Ba2ZrO3F2 (space group I-4m2) by r²SCAN+rVV10 => V/N 16.9 Å³/atom
Pt2Be (space group Fm-3m) by DFT-r2SCAN => V/N 13.6 Å³/atom